Calculated properties

When the MnP-type NiSi (011) twin boundary with Mg in place of Ni (with 1.51 solute atoms per square nanometre) is calculated with r2SCAN meta-GGA, the nearest-neighbor Mg-Si distance (shortest) is 2.51 Å, the nearest-neighbor Mg-Ni distance (shortest) is 2.54 Å, the Bader charge of the Mg solute is 1.60 e and the solute-induced expansion normal to the boundary (relative to the clean boundary) is 0.12 Å.
When Mg on Ti sites of the (113) twin boundary in the C54 polymorph of TiSi2 (2.79 solute atoms per nm², with a the shortest axis and c the longest) is calculated with r2SCAN meta-GGA (remark: the solute changed the boundary's structure), the nearest-neighbor Mg-Si distance (shortest) is 2.67 Å, the nearest-neighbor Mg-Ti distance (shortest) is 2.93 Å, the Bader charge of the Mg solute is 1.57 e and the solute-induced expansion normal to the boundary (relative to the clean boundary) is 0.12 Å.